Calculated properties

Compound; Space group; Case; Method; ΔH_sol(Ta) [eV]; Ta dissolution enthalpy under solute-saturated conditions [eV]; ΔV per Ta atom [Å³]
Fe5Ir4; I4/mmm; dilute Ta solute; r2SCAN; -1.03; 1.15; 6.0